DFT results

| formula | case | theory | remark | result |
|---|---|---|---|---|
| otherwise H-terminated GaN(0001) with one Si atom substituted at the nearest equivalent top-layer site not bonded to the reaction site | reaction CH3* + H* → CH4(g) (recombinative desorption) at two neighbouring top atoms (Ga-CH3 and Ga-H), three-quarters of the surface atoms H-terminated, A = 1.05 nm² per cell | transition-state theory on RPBE//r2SCAN+rVV10 | r2SCAN+rVV10 missed its lab check on barriers | log10 of k in 1/s for the activated step at a temperature of 700 °C 0.5; log10 of k in 1/s for the activated step at a temperature of 900 °C 2.7; log10 of k in 1/s for the activated step at a temperature of 1100 °C 4.2 |
| otherwise H-covered Si(111) | reaction SiHCl3(g) → SiCl3* + H* (dissociative adsorption) at two neighbouring top atoms (bare Si and bare Si), 1.15 nm² cell | transition-state theory on HSE06-D3(BJ)//r2SCAN+rVV10 | r2SCAN+rVV10 missed its lab check on barriers | log10(k/s⁻¹) from the adsorbed state at 800 °C 11.7; log10(k/s⁻¹) from the adsorbed state at 1000 °C 11.8 |
| otherwise unpassivated In0.5Ga0.5P(110) surface | reaction CH3* + H* → CH4(g) (recombinative desorption) at two bonded surface atoms (Ga-CH3 and P-H), 1.36 nm² surface cell | transition-state theory on ωB97M-V//r2SCAN+rVV10 | r2SCAN+rVV10 missed its lab check on barriers; a higher saddle may lie on the way; one random arrangement of the alloy | log10 of k in 1/s for the activated step at a temperature of 400 °C -1.5; log10 of k in 1/s for the activated step at a temperature of 550 °C 1.2; log10 of k in 1/s for the activated step at a temperature of 700 °C 3.0 |
| Cl-covered Si(001)-2×1, strained by +3.0% in its plane | reaction Ge (second layer) + Si (top layer) → Ge (top layer) + Si (second layer) (direct exchange between the top two layers; the two bonded atoms swap places directly, with no adatom or vacancy to help), 2.51 nm² cell | transition-state theory on r2SCAN+rVV10 | not checked against measurements | log10 of k in 1/s for the activated step at a temperature of 400 °C -13.2; log10 of k in 1/s for the activated step at a temperature of 600 °C -7.1; log10 of k in 1/s for the activated step at a temperature of 800 °C -3.3; log10 of k in 1/s for the activated step at a temperature of 1000 °C -0.6 |
| otherwise clean 2×1 surface of fully strained Ge0.875Sn0.125(001) on Ge, in-plane strain −1.9% | reaction H* + H* → H2(g) (recombinative desorption) at the two atoms of one dimer (Ge-H and Ge-H), 2.56 nm² surface cell | transition-state theory on RPBE//r2SCAN+rVV10 | r2SCAN+rVV10 missed its lab check on barriers; a higher saddle may lie on the way; one random arrangement of the alloy; other bonds change too; the surface rearranged as it relaxed | log10 of k in 1/s for the activated step at a temperature of 300 °C -0.7; log10 of k in 1/s for the activated step at a temperature of 400 °C 1.5; log10 of k in 1/s for the activated step at a temperature of 500 °C 3.1 |
| otherwise unpassivated Al0.25Ga0.75N(10-10) surface | reaction Mg(C5H5)2(g) + NH2* → NH(MgC5H5)* + C5H6(g) (exchange with a surface group; the two bonds swap partners) at a surface Ga atom, H* on an N next to the site, 1.29 nm² cell | transition-state theory on HSE06-D3(BJ)//r2SCAN+rVV10 | not checked against measurements; a higher saddle may lie on the way; crowded by its periodic images; one random arrangement of the alloy; the saddle covers only a later part of the step | log10 kIS→TS (k in s⁻¹, IS = start of the path) at 700 °C 4.7; log10 kIS→TS (k in s⁻¹, IS = start of the path) at 900 °C 6.2; log10 kIS→TS (k in s⁻¹, IS = start of the path) at 1100 °C 7.2 |
| amorphous SiO2 with 4.1 OH per nm² | reaction O-H* + Si2H6 → O-SiH2(SiH3)* + H2 (first ligand exchange), 1.45 nm² cell | transition-state theory on rev-vdW-DF2//r2SCAN+rVV10 | r2SCAN+rVV10 missed its lab check on barriers; one patch of a glass that a learned potential made | log10(k/s⁻¹) from the adsorbed state at 300 °C -1.5; log10(k/s⁻¹) from the adsorbed state at 400 °C 0.2 |
| otherwise clean GaN(10-10) | reaction In(CH3)2* → InCH3* + CH3* (decomposition of an adsorbed fragment; the group's CH3 moves to a surface Ga atom that is three or more bonds from its site, and its In atom bonds to a surface N atom that is two bonds from its site) at two bonded surface atoms (Ga-H and N-In(CH3)2), 1.32 nm² cell | transition-state theory on RPBE//r2SCAN+rVV10 | r2SCAN+rVV10 missed its lab check on barriers; the surface rearranged as it relaxed | log10 of k in 1/s for the activated step at a temperature of 700 °C 11.3; log10 of k in 1/s for the activated step at a temperature of 900 °C 11.5; log10 of k in 1/s for the activated step at a temperature of 1100 °C 11.6 |
| otherwise clean GaP(001)-2×4 with mixed dimers | reaction C2H5* → H* + C2H4(g) (β-hydride elimination; the group's β H atom goes to a surface P atom that is bonded to its site) at the two atoms of one dimer (Ga-C2H5 and bare P), 2.36 nm² cell | transition-state theory on RPBE//r2SCAN+rVV10 | not checked against measurements | log10 of k in 1/s for the activated step at a temperature of 400 °C 5.4; log10 of k in 1/s for the activated step at a temperature of 550 °C 6.8; log10 of k in 1/s for the activated step at a temperature of 700 °C 7.8 |
| β-Si3N4(0001) surface with 6.0 NH2/nm² and 6.0 NH/nm² | reaction N-H* + Ru(EtCp)2 → N-Ru(EtCp)* + EtCpH (first ligand exchange), 1.50 nm² surface cell | transition-state theory on HSE06-D3(BJ)//r2SCAN+rVV10 | r2SCAN+rVV10 missed its lab check on barriers | log10(k/s⁻¹) from the adsorbed state at 100 °C -28.0; log10(k/s⁻¹) from the adsorbed state at 200 °C -19.4; log10(k/s⁻¹) from the adsorbed state at 300 °C -13.9; log10(k/s⁻¹) from the adsorbed state at 400 °C -9.9 |
| HfF4(100) with a single HfF4 unit added | ligand transfer F* + Hhfac → hfac* + HF, which hands hfac to the added Hf atom (originally bonded to 6 F), 1.52 nm² surface cell | transition-state theory on rev-vdW-DF2//r2SCAN+rVV10 | r2SCAN+rVV10 missed its lab check on barriers; a lower path may exist; the products lie above the transition state | log10(k/s⁻¹) from the adsorbed state at 150 °C 2.7; log10(k/s⁻¹) from the adsorbed state at 250 °C 4.7; log10(k/s⁻¹) from the adsorbed state at 350 °C 6.0 |
| H-passivated Ge(001)-(2×1) with −1.5% biaxial in-plane strain | reaction H* + H* → H2(g) (recombinative desorption; both atoms leave one Ge atom) with both atoms from the first of two neighbouring top atoms that aren't dimerised (GeH-H and GeH-H), 2.48 nm² surface cell | transition-state theory on r2SCAN+rVV10 | this method missed its lab check on barriers | log10 of k in 1/s for the activated step at a temperature of 300 °C -0.3; log10 of k in 1/s for the activated step at a temperature of 400 °C 1.8; log10 of k in 1/s for the activated step at a temperature of 500 °C 3.3 |